Sr2Mn2O4Te (space group Pnma)
functional: DFT (r2SCAN)
nearest neighbours (Mn–O): 1.90 Å
nearest neighbours (Sr–O): 2.45 Å
nearest neighbours (Mn–Te): 2.92 Å

In1 Mg6 Rh1 (space group R-3m)
functional: DFT (r2SCAN)
elastic constant (C11): 105 GPa
elastic constant (C12): 46.5 GPa
elastic constant (C13): 23.5 GPa
elastic constant (C33): 130 GPa
elastic constant (C44): 21.7 GPa
elastic constant (C14): -23.1 GPa